Simulation summary

Compound, Theory, Remark, "Migration barrier in the easiest direction minus the bulk's, plus the segregation energy [eV]"
diffusion of the Si vacancy along the (114)[1-10] symmetric tilt grain boundary in C11b WSi2, PBEsol, not checked against measurements, -1.97